DFT results

[DFT-PBE] Na4SeSO8 [F222]: density = 2.818 g/cm³, mean distance to the nearest neighbour = 1.811 Å, lattice constant a = 6.083 Å, lattice constant b = 10.16 Å, lattice constant c = 12.63 Å, mean distance from S to its 4 nearest neighbours = 1.499 Å
[RPBE] cadmium selenide [Fm-3m], (1 1 0) facet, 12.0 Å film: work function = 4.83 eV
[PET-OMat-S (machine-learned potential)] RhNiAs [P4/nmm], neutral As-on-Ni antisite, 24-atom cell, from the pure elements: formation energy = 3.25 eV
[DFT-r2SCAN] NbS [P-6m2], (11-20) surface, 6.5 Å film: surface energy = 1.31 J/m2
[DFT-PBEsol] WTaSi4 [Cmmm], (1 0 0) facet, 6.9 Å film: density of states within about 0.2 eV of the Fermi level = 0.725 states/eV per atom
[DFT (LDA)] In2Ga3P5 [R3m], (11-20) surface, 4.0 Å film: electron affinity = 3.86 eV
[DFT-HSE06] ScCu3In2O6 [C2/m], (0 1 0) facet, 14.8 Å film: theoretical band gap = 1.73 eV
[DFT-PBEsol] Mg6TeSeO12 [R-3]: elastic Debye temperature = 628.8 K